Calculated properties

Compound & Case & Functional & Remark & Result \\
\hline
dissociative electron attachment to gas-phase RhCl2(NH2) producing RhCl2⁻ and NH2 & - & r2SCAN-D4//ωB97X-D3(BJ) & not checked against measurements; a ground state's spin is unsure & reaction threshold energy from thermochemistry at 0 K -0.87 eV \\
slab model of the tetragonal Hf$_{0.5}$Zr$_{0.5}$O$_{2}$ (001) surface (P42/nmc, free-standing, 12 cation layers) & hkl relative to a 3.6 Å × 3.6 Å × 5.2 Å cell, alternating Hf and Zr cation planes, unpassivated & one-shot HSE06 on r2SCAN+rVV10 orbitals and geometries & not checked against measurements; the k-mesh can miss a band edge & EA (bulk band edge, mean of both faces) 2.98 eV \\
reaction of adsorbed H$_{2}$O with adsorbed Cl to give adsorbed HCl and adsorbed OH on Rh(111) pre-covered with 6.0 Cl atoms per nm² & 1.01 nm² of surface per periodic cell & harmonic transition-state theory on rev-vdW-DF2 & this method missed its lab check on clean surfaces' barriers; the barrier may be too high, as the path starts above the reactants' lowest state & log10 of the site-normalized forward rate constant in s⁻¹ at unit coverages, 200 °C -0.7; log10 of the site-normalized forward rate constant in s⁻¹ at unit coverages, 300 °C 1.8; log10 of the site-normalized forward rate constant in s⁻¹ at unit coverages, 400 °C 3.5; log10 of the backward rate constant in site⁻¹ s⁻¹ at 300 °C and unit coverages 12.2 \\
AlN & Hf–vacancy pair moving on the Al sublattice, path: the lowest for long-range travel, charge -2 & HSE06 & not checked against measurements & diffusion barrier 3.04 eV \\
PH$_{3}$/NiAl(110), clean surface & adsorbed as the whole molecule, 1.08 per square nanometre & r2SCAN+rVV10 & this method missed its lab check & binding energy to the surface (negative if bound) -1.10 eV \\
first activated complex in the rupture of the Ge-Si bond of the SiGe model cluster Ge(SiH$_{3}$)(OH)$_{2}$-SiH$_{3}$ by H2O in aqueous medium & 3 further explicit waters, in pure water, associative path; at this point: Ge-O forms and 2 H transfers & ωB97M-V/SMD//B3LYP-D4 & - & Wiberg bond index of the Ge–Si bond to the leaving group 0.94; IAO partial charge of the central Ge 0.85 e; q$_{IAO}$(leaving Si) 0.42 e; Ge-O Wiberg bond order (forming bond) 0.24 \\
Si & defect pair of a substitutional C impurity and a Cr interstitial defect, charge 0, spin 2, about Cs symmetry, nucleus: Cr with 1 C at 2.08 Å and 8 Si at 2.39 to 2.95 Å, part of the defect and with the most spin & r2SCAN on HSE06 geometries & not checked against measurements & eQV_zz/h at the ⁵³Cr nucleus -11.8 MHz \\
1L-WS$_{2}$ on 1L-MoS$_{2}$ (R-type, AbA BcB) & stacking sequence read from the bottom, uppercase = anion, commensurately strained, vertical applied field E = D/ε_0, up is positive, frozen geometry & LDA & not checked against measurements & electronic contribution to the vertical polarizability per unit area over ε_0 (field derivative of the potential step) 10.35 Å \\
adatom of silicon on the Si-terminated (111) facet of OsSi in the CsCl structure & ideal bulk truncation, energetically most favorable termination & r2SCAN & this method missed its lab check on pure metals' adatoms; this ideal face wouldn't be stable in equilibrium; uses lower magnetic states in which it wasn't relaxed & E$_{m}$ 0.62 eV \\
fragmentation of surface-bound CH$_{2}$C(CH$_{2}$)N into surface-bound CH$_{2}$CN and CH$_{2}$ on NiSi(111) with Ni/Si termination and a pre-existing Si adlayer of 13.0 atoms nm⁻² & 1.16 nm² of surface per periodic cell & rev-vdW-DF2 & not checked against measurements & ΔE of reaction with adsorbates at infinite separation 0.14 eV \\
gaseous Ni(C2H4)(CO) & name: carbonyl(ethylene)nickel & ωB97M-V//ωB97X-D3(BJ) & - & proportion of C 2p character in the extra electron's orbital in the optimised anion structure 73 %; proportion of O 2p character in the extra electron's orbital in the optimised anion structure 12 %; portion of the geometry-optimised anion's extra-electron orbital falling outside the shells occupied in the free atoms 10 %; root-mean-square (RMS) radius of the orbital occupied by the extra electron in the geometry-optimized anion 2.3 Å \\
bare (001) surface of C54-TiSi$_{2}$ & Cl atom (bonded to Al, and to Ti of the surface) of intact adsorbed AlMe2Cl, at a coverage of 0.64/nm² & PBEsol ΔSCF on r2SCAN+rVV10 geometries & its lab check passed, but had no case like this; the thin slab distorts; the surface is metastable, as it has a lower form; at best metastable, as a reacted form is lower & Cl 2p3/2 core-electron binding energy (CEBE) from E$_{F}$ on a scale anchored to one measured line 199.43 eV \\
the gas-phase dissociative ionization e⁻ + AlH2I → AlHI + H⁺ + 2 e⁻ & - & PBE0-D3(BJ)//ωB97X-D3(BJ) & not checked against measurements & reaction threshold energy from thermochemistry at 0 K 16.91 eV \\
bare alpha-Al$_{2}$O$_{3}$ (0001) & surface Al atom (bonded to 3 O, and to Cl of the adsorbate; 0.3 Å above the adsorbate-free surface's top heavy atom) beside intact adsorbed BCl3, at a coverage of 0.73/nm² & PBEsol ΔSCF on r2SCAN+rVV10 geometries & its lab check passed, but had no case like this; its calibration, in a metal, may not carry over; at best metastable, as a reacted form is lower; a bond of the surface opens & Al 2p3/2 XPS binding energy referred to the vacuum level of the surface before adsorption and calibrated to a single measured peak 78.82 eV \\
the reaction Ir(MeCp)(cod)(g) + 4/11 (CH3)3CNH2(g) → Ir(s) + 1.886 cod(g) + 4/11 HCN(g) & cod: 1,5-cyclooctadiene & r2SCAN+rVV10//rev-vdW-DF2 & this method missed its lab check, putting depositions too far uphill & ZPE-uncorrected reaction energy (electronic energies only) 1.02 eV; thermodynamic driving force as ΔG of reaction at 200 °C, each gas at 1 bar 0.26 eV; thermodynamic driving force as ΔG of reaction at 300 °C, each gas at 1 bar 0.10 eV; thermodynamic driving force as ΔG of reaction at 400 °C, each gas at 1 bar -0.05 eV \\
a bilayer of H-WSTe (Te-W-S from the bottom) on WSe2 in AbA AcA stacking & sites lettered from the bottom, anions in capitals, strained to a common lattice & optB86b-vdW & not checked against measurements; sensitive to the choice of valence shells & energy relative to AbA BaB stacking 79.62 meV per unit cell; interlayer separation measured between the facing planes of atoms 3.932 Å \\
gas-phase dissociative electron attachment e⁻ + VO(OiPr)2 → VO(OiPr)⁻ + OiPr & - & B2GP-PLYP-D3(BJ)//ωB97X-D3(BJ) & not checked against measurements & reaction threshold energy from thermochemistry at 0 K 3.46 eV \\
hydroxyl-covered wurtzite ZnO(0001) (bridging OH coverage 5.6 nm⁻²) & reaction Hf(NMe2)4 → Hf(NMe2)3* + NMe2* (with further changes of bonds; Hf(NMe2)4 = tetrakis(dimethylamido)hafnium), 1.08 nm² supercell, gas pressure 10 Pa & transition-state theory on optB88-vdW//r2SCAN+rVV10 & r2SCAN+rVV10 missed its lab check on sticking probabilities; crowded by its periodic images; includes a rearrangement of the surface; other bonds change too; the polar slab has an unscreened field; the saddle may be that of another motion; with estimated vibrations & common logarithm of the net per-site reaction rate in s⁻¹ at 150 °C, competition from other reactions ignored 4.1; common logarithm of the net per-site reaction rate in s⁻¹ at 250 °C, competition from other reactions ignored 4.1; common logarithm of the net per-site reaction rate in s⁻¹ at 350 °C, competition from other reactions ignored 4.0; common logarithm of the net per-site reaction rate in s⁻¹ at 450 °C, competition from other reactions ignored 3.9 \\
gas-phase dissociative ionization e⁻ + GeMe3(OH) → GeMe3 + OH⁺ + 2 e⁻ & - & B2GP-PLYP-D3(BJ)//ωB97X-D3(BJ) & not checked against measurements & reaction threshold energy from thermochemistry at 0 K 17.49 eV \\
α-cristobalite SiO$_{2}$(101) surface with a single-silanol density of 4.9 nm⁻² & reaction O-H* + SiMe3(NMe2) + NH3 → O-SiMe3* + HNMe2 + NH3 (first ligand exchange), cell cross-section 1.63 nm² parallel to the surface & r2SCAN+rVV10 & not checked against measurements & co-adsorption energy of the two molecules in the initial state, with negative values meaning binding -1.64 eV; ΔE$_{rxn}$ from the separated reactants to the separated products -0.92 eV; reaction energy from separated reactants to separated products, best site found -1.01 eV; reaction energy ΔE, separated reactants → adsorbed products (before desorption) -2.21 eV; energy required to desorb both gaseous products 1.29 eV \\
clean (110) surface of RuAl & C atom (in CH3In; bonded to 3 H and In) of reacted InMe3 (split into CH3In (on Al and Ru) and 2 × CH3 (on Al and Ru)), at a coverage of 1.00/nm² & RPBE ΔSCF on r2SCAN+rVV10 geometries & not checked against measurements; other products may be lower; a charge-transfer final state, so the main line may lie higher & ΔBE(C 1s) vs. C bonded to 3 H and In in InMe3(g) (adsorbate-free surface work function added) -0.93 eV \\
a-InGaZnO$_{4}$ (low density, 4.75 g/cc) & Ga atom (with a share of the trapped electrons; neighbours O at 1.84, 1.93 and 1.95 Å; nearest metal Zn at 2.40 Å; 3.74 Å from the defect) at an O vacancy holding one H (charge -1; as H on metal; the missing O was bonded to 1 Ga and 3 Zn; nearest metals Ga at 1.7 Å, Zn at 1.8 Å, Zn at 2.1 Å, Ga at 3.7 Å and In at 3.7 Å) & r2SCAN & a learned potential made the glass; it may ionize in a larger cell; metals trap two of the electrons, and in HSE06 such forms are almost never as stable as charge +1 & excess s-electron population in the atomic sphere over that of the same atom in the absence of the defect 0.11 \\
BaSnO$_{3}$ crystallized in a perovskite lattice & (111) film at 0% biaxial strain, space group Pm-3m, pseudocubic axes a ≤ b ≤ c & r2SCAN+rVV10 & this method missed its lab check; r2SCAN+rVV10 missed a lab check of how strain shifts anatase's soft mode & soft-mode frequency along the a axis 135 cm^-1; soft-mode wavenumber along b 135 cm^-1; soft phonon frequency for polarization along c 135 cm^-1; relative weight of the soft mode in the phonon part of the permittivity (E ∥ a) 0.16; fraction of the b-axis ionic permittivity due to the soft mode 0.16; relative contribution of the soft mode to the lattice dielectric constant along c 0.33 \\
ferroelectric o-phase (Pca21) Hf$_{0.5}$Zr$_{0.5}$O$_{2}$ (001) layer between two grounded Ti-terminated TiN (111) contacts & cation-ordered alloy, 8 cation planes thick, rocksalt TiN coherently strained to the film, sharp interfaces, no domain walls, P with respect to cubic fluorite, nitrogen excess of 1/2 per outermost cation at the upper interface, P toward that interface & RPBE on r2SCAN+rVV10 geometries & the same calculation in HSE06 missed its lab check; a band edge is near the Fermi level in r2SCAN+rVV10, so carriers may spill into the film & n-type SBH (polarization away from the interface) 0.72 eV; Schottky barrier for electrons Φ$_{Bn}$ (P toward the contact) 0.27 eV; E$_{F}$ − E$_{V}$ at the interface that the polarisation points away from 3.40 eV; p-type SBH (polarization into the interface) 3.86 eV \\
reaction SiH$_{3}$Br(g) + e⁻ → SiH$_{3}$(g) + Br⁻(g) & - & B2GP-PLYP-D3(BJ)//ωB97X-D3(BJ) & not checked against measurements & reaction threshold energy from thermochemistry at 0 K 0.63 eV \\
lone Pt atom on a substrate-free pristine GaS single layer & - & r2SCAN+rVV10 & not checked against measurements; a trap on the path costs more to leave & through-sheet diffusion barrier from where the atom lands 0.99 eV \\
rutile TiO$_{2}$/HfO$_{2}$ (100) superlattice & 2 and 1 cation planes in turn, stress-free, space group Pnn2, the ideal rutile cell's axes, single domain at 0 K and fixed strain & PBEsol & the same calculation in r2SCAN+rVV10 missed its lab check; the rutile cell can't hold a distortion that may lower it; the cell is polar, so this may be a frozen ferroelectric's response; undoped rutile TiO2 comes out much too soft & ε$_{r}$ (E ⊥ layers, between ±1 MV/cm) 50.4; dielectric polarisation induced along the layer normal by a 1 MV cm⁻¹ field 4.37 μC/cm2; volumetric energy density on charging to 1 MV cm⁻¹ perpendicular to the layer planes 2.17 J/cm³ \\
substitutional Hf on the W site next to Se vacancy in freestanding 2H-WSe$_{2}$ monolayer & - & rev-vdW-DF2 & not checked against measurements & formation energy when neutral (from hcp Hf, bcc W and solid Se) 1.79 eV \\
gas-phase dissociative ionization e⁻ + ZnMe(StBu) → Zn(StBu) + CH3⁺ + 2 e⁻ & - & PBE0-D3(BJ)//ωB97X-D3(BJ) & not checked against measurements & reaction threshold energy from thermochemistry at 0 K 12.99 eV \\
bare molybdenum(110) & MoOCl4 adsorbed on a full inhibitor layer of (dimethylamino)trimethylsilane (bound by SiMe3(NMe2) → SiC5H14N* + ½ H2; 2.0 per nm²), 1.54 nm² supercell, gas pressure 10 Pa & transition-state theory on rev-vdW-DF2//r2SCAN+rVV10 & not checked against measurements; the inhibitors move aside, over an unknown barrier; with estimated vibrations & log10 θ$_{eq}$ of the intact molecule at 400 °C, neglecting reactions 0.0 \\
(110)-oriented bcc W/CsCl-type RhAl heterojunction & written bottom/top, 11:6 surface unit cells matched, mismatch strain up to 0.9%, each crystal twisted by 9° from the previous one (close-packed rows) & r2SCAN & an idealized interface & areal Bader charge density of the bottom W -0.9 e/nm²; net Bader charge per unit area on the top RhAl 0.9 e/nm² \\
missing O atom with N added, near the boundary of amorphous Al$_{2}$O$_{3}$ on amorphous In$_{3}$GaZn$_{2}$O$_{8}$ & distance from interface 1 into the amorphous In$_{3}$GaZn$_{2}$O$_{8}$: 0.4 Å & HSE06 & one site in one model; the passivant doesn't stay bonded at the defect; this method missed its lab check & isotropic N-14 hyperfine coupling constant of the atom with the largest spin density, charge state +2 8.0 MHz \\